First-principles data

Formula	System	Functional	Remark	Shift of the vacuum level by the adsorbate (relative to the adsorbate-free surface) [eV]
α-cristobalite SiO2(101) with 4.9 single silanols per nm²	adsorbed product of the step O-SiMe3* + SiH2Cl2 → O-SiH2Cl* + SiMe3Cl (earlier: SiMe3(NMe2) binds at O-H and loses NMe2 as HNMe2), coverage 0.61 per nm²	r2SCAN on r2SCAN+rVV10 geometries	the product may have lower forms	-0.21